We ran r2SCAN on a Zn atom (bonded to 4 O; 3.60 Å from the defect) at an O vacancy (charge 0; the missing O was bonded to 2 In and 2 Zn; nearest metals In at 1.7 Å, Zn at 1.8 Å, In at 2.4 Å, Ga at 3.0 Å and Zn at 3.5 Å) in amorphous InGaZnO4 (remark: such values missed their lab check; a learned potential made the glass; includes a lasting rearrangement of the glass) and found that its C_Q(⁶⁷Zn) is 11.4 MHz and its quadrupolar asymmetry parameter ηQ is 0.81.